First-principles data

crystal  space group  system  functional  remark  result
ReAu11Bi6Sb12Te6  P3, trigonal  -  r²SCAN  -  shear modulus G 23 GPa; elastic modulus (E) 63 GPa
LiZn3InS5 (0 1 0)  P1, triclinic  -  r²SCAN  may be polar  E_surf 0.66 J m⁻²
CsPt2In3  P-3m1  -  r2SCAN+rVV10  -  E_form -0.44 eV atom⁻¹
ordered W0.875Mo0.125Se2  P-6m2, hexagonal  -  HSE  -  calculated E_gap 1.48 eV
Ni2Ir3Ga3  R-3m  -  r²SCAN  -  E_form -0.34 eV atom⁻¹
Li4Rh4Pd8Ge3Si3  C2/m, monoclinic  -  r2SCAN+rVV10  -  ρ 8.93 g/cm3; formation energy ΔEcp relative to the most competing phases 39 meV per atom; cohesive energy 4.83 eV atom⁻¹; density of states at the Fermi level 0.30 per eV per atom
L21 ScPd2In  -  neutral palladium vacancy defect  r2SCAN with the RPA's correction  -  Pd vacancy formation energy with RPA correction 1.64 eV
Pt2B  P63/mmc  (10-10) surface, slab: large  r²SCAN  -  adsorption energy E_ads of H at the r2SCAN level -0.41 eV; CH3 adsorption energy (r2SCAN) -0.18 eV; r²SCAN adsorption energy difference ΔE_H − ΔE_CH3 -0.22 eV
K2TiO3 (1 1 0)  Cc, monoclinic  -  r²SCAN  -  E_surf 0.44 J m⁻²
La4GaTe3 (1 0 -1)  P2/c, monoclinic  -  RPBE  on (10−1), nearest to La  RPBE activation energy for N2 dissociation from the gas phase 0.11 eV
As2Se2S  P21/m, monoclinic  -  r2SCAN+rVV10  -  magnetic moment per atom 0.00 μ_B/atom
SrLaPt6P2  P2/m, monoclinic  -  r²SCAN  -  shear modulus G 60 GPa; elastic modulus (E) 158 GPa
Bi2Be2SiO7  P-421m, tetragonal  -  DD-RSH-CAM with spin-orbit coupling  -  calculated E_gap 3.77 eV
BePtBr6  P1, triclinic  -  r²SCAN  -  formation energy ΔEcp relative to the most competing phases 19 meV per atom
LaMoO4  C2/c, monoclinic  -  r2SCAN+U  -  E_f(V_O) at the surface 4.16 eV
Li3Ga7Ge6N16  P63, hexagonal  -  HSE  -  calculated min. direct gap 3.57 eV; calculated electronic band gap Eg with SOC included 3.57 eV